DFT results

HSE06 run on interstitial hydrogen in amorphous indium gallium zinc oxide (In:Ga:Zn = 1:1:2) (remark: a learned potential made the glass; the activation energy is too high, to judge by measurements) finished: standard deviation across samples of the long-range diffusion barrier starting from the lowest-energy site, charge +1 = 0.16 eV